First-principles data

Compound  Symmetry  Case  observed  Theory  Remark  Result
BiNbO₄  C2/c  biaxially strained by +2% in the (001) plane  unstrained BiNbO4 (phase not stated): band gap 2.6 eV  GGA-PBEsol  -  theoretical bandgap 2.6 eV
MgZn₂O₃  I4/mmm  biaxially strained by +2.25% in the (001) plane  -  r²SCAN  -  ε_zz (z normal to the (001) plane) -2.055 %
CaAu₃B  P4mm  -  -  HSE  -  K_0 112 GPa
Ge₅C  P3m1  -  -  vdW-DF2  -  density of states N(E) averaged over approximately E_F ± 0.2 eV 0.132 states/eV per atom
ZrSnPtS₆  P3m1  -  -  HSE06+D3(BJ)  -  cell volume per atom 20 A^3/atom
VTaCN  P6̄m2  -  -  LAK  -  density of states N(E) averaged over approximately E_F ± 0.2 eV 0.543 states/eV per atom; mean carrier speed at the Fermi energy 4.458 10⁵ m/s
Sr2Ca2IBr7  Cm  -  -  HSE06+D3(BJ)  -  cell volume per atom 34 A^3/atom
K₂Ag₂SeTe  P6̄m2  -  -  r²SCAN  -  theoretical lowest direct band-gap energy E_dir 0.265 eV
TiIr  Cmcm  with the lattice vectors of VIr  -  GGA-PBEsol  -  density of states N(E) averaged over approximately E_F ± 0.2 eV 0.853 states/eV per atom
HgZn₂Se₃  C2  -  -  GGA-PBEsol  doubtful  ε(0) 20
HfGe  Pnma  -  -  r²SCAN  -  density of states N(E) averaged over approximately E_F ± 0.2 eV 0.201 states/eV per atom
B₃N₂P  I4̄m2  -  -  GFN1-xTB (tight binding)  -  lowest zone-center optical phonon frequency (negative if imaginary) 328.3 cm⁻¹